Computed values

Q: What does DFT (r2SCAN) give for MgCd2ZnTe4 [I-4]?
A: The enthalpy of formation is -0.68 eV/atom.

Task: estimate the DFT (r2SCAN) result for BaSr2O [Fd-3m].
Answer: enthalpy of formation -1.36 eV/atom

Q: What does r2SCAN+rVV10 give for BaSb2O6 [P-31m]?
A: The enthalpy of formation is -2.13 eV/atom.

Q: What does DFT (PBEsol) give for Tm3Sb [P42/n]?
A: The enthalpy of formation is -0.59 eV/atom.

Task: estimate the r2SCAN+rVV10 result for KCu2NbSe4 [Ama2].
Answer: enthalpy of formation -0.84 eV/atom

Q: What does DFT (r2SCAN) give for Au8GeS6 [Pna21]?
A: The enthalpy of formation is -0.09 eV/atom.

Experiment gives Li2O2 (P63/mmc) a formation enthalpy of -151.2 kcal/mol (298 K).
Q: What does hybrid DFT (HSE06) give for hexagonal Li2O2?
A: The enthalpy of formation is -1.43 eV/atom.

Task: estimate the DFT (r2SCAN) result for Li6Cd3In [P21/m].
Answer: enthalpy of formation -0.26 eV/atom

Task: estimate the DFT (r2SCAN) result for Cu6ZnAl3 [P3m1].
Answer: enthalpy of formation 0.01 eV/atom

Task: estimate the r2SCAN+U+rVV10 result for Sr3Ni2O5 [Immm].
Answer: enthalpy of formation -2.24 eV/atom

Q: What does r2SCAN+U give for pseudolyonsite (Cu3V2O8)?
A: The enthalpy of formation is -1.64 eV/atom.

In experiments on Ca4Ti3O10 (Pbca), the formation enthalpy is -5664.7 kJ/mol (298 K).
Q: What does r2SCAN+rVV10 give for Ca4Ti3O10 [Pbca]?
A: The enthalpy of formation is -3.48 eV/atom.

Q: What does hybrid DFT (HSE06) give for BaB4O7 [Pmn21]?
A: The enthalpy of formation is -2.71 eV/atom.

Q: What does HSE06+D3 give for ZnAlON [Pmc21]?
A: The enthalpy of formation is -1.62 eV/atom.

Task: estimate the DFT (r2SCAN) result for SrMg2P2 [P-3m1].
Answer: enthalpy of formation -1.16 eV/atom

Q: What does hybrid DFT (HSE06) give for AgZn3GaS5 [P1]?
A: The enthalpy of formation is -0.83 eV/atom.

Task: estimate the r2SCAN+D4 result for Li2LaGa4 [R-3m].
Answer: enthalpy of formation -0.56 eV/atom

Q: What does DFT (r2SCAN) give for half-Heusler ScPtSb?
A: The enthalpy of formation is -1.31 eV/atom.

Q: What does DFT (r2SCAN) give for La4Ru3 [I-43d]?
A: The enthalpy of formation is -0.12 eV/atom.

Task: estimate the DFT (r2SCAN) result for Er2PdGa3 [Cm].
Answer: enthalpy of formation -0.84 eV/atom

As measured, Cr3B4 (Immm) has a formation enthalpy of -281.2 kJ/mol (orthorhombic, 298 K).
Task: estimate the DFT (r2SCAN) result for Cr3B4 [Immm].
Answer: enthalpy of formation -0.39 eV/atom

Task: estimate the DFT (r2SCAN) result for WRh5 [P-62m].
Answer: enthalpy of formation -0.18 eV/atom

Task: estimate the DFT (r2SCAN) result for Y3Zn4Si4 [Immm].
Answer: enthalpy of formation -0.51 eV/atom

Q: What does r2SCAN+rVV10 give for Cs2W3O9(TeO3) [P63]?
A: The enthalpy of formation is -2.23 eV/atom.